Computed values

DD-r²SCANH with spin-orbit coupling predicts that CaYCuI6 (P312) has a calculated bandgap energy of 3.8 eV.